SiO2(101) (α-cristobalite, 4.9 single silanols/nm²), band of the symmetric Mo-Cl stretch of Cl bonded to Mo (one mode per cell) at the reacting site after the step O-MoCl4* + N2H4 → O-MoCl3(NHNH2)* + HCl (earlier: MoCl5 binds at O-H and loses Cl as HCl), supercell cross-section 1.6 nm² by PBEsol (remark: the product may have lower forms) -> average length of the stretching bonds 2.262 Å
β-Si3N4(0001) with 6.0 NH2/nm² and 6.0 NH/nm², band of the N-H stretch of hydrogen-bonded NH2 bonded to Si (the higher in wavenumber of 2 such; one mode per cell) at the reacting site after the step N-HfCl(NH2)2* + NH3 → N-Hf(NH2)3* + HCl (earlier: HfCl4 binds at N-H and loses Cl as HCl, then NH3 replaces the grafted group's Cl with NH2, releasing HCl (twice)), supercell cross-section 1.5 nm² by PBEsol (remark: the product may have lower forms) -> average length of the stretching bonds 1.041 Å
amorphous InGaZnO4 with 6.9 OH per nm², band of the antisymmetric Ga-C stretch of CH3 bonded to Ga (one mode per cell) at the reacting site before the step O-GaMe2* + H2O → O-GaMe(OH)* + CH4 (earlier: GaMe3 binds at O-H and loses Me as CH4), 1.2 nm² cell by rev-vdW-DF2 (remark: one small patch, and a learned potential made the glass) -> average length of the stretching bonds 1.965 Å